Calculated properties

| Crystal | Method | Minimum adsorbate–surface Cl–Hf distance [Å] | Shortest bond between an Si atom of the adsorbate and an Si atom of the surface [Å] | Minimum adsorbate–surface Si–Hf distance [Å] | Minimum adsorbate–surface C–Hf distance [Å] | Intra-adsorbate Cl–Si bond length [Å] | Intra-adsorbate Si–C bond length [Å] |
|---|---|---|---|---|---|---|---|
| cyclo[CH(SiCl)CHCHCHCH] in the adsorbed state on the (210) facet of HfSi terminated by silicon (Miller indices for b < c < a) | rev-vdW-DF2 | 2.60 | 2.35 | 2.59 | 2.79 | 2.38 | 1.97 |